Simulation summary

| Compound | Space group | Functional | Electronic DOS in a window of about ±0.4 eV centered on the Fermi energy [states/eV per atom] |
|---|---|---|---|
| SrSi6 | Cmcm | HSE | 0.234 |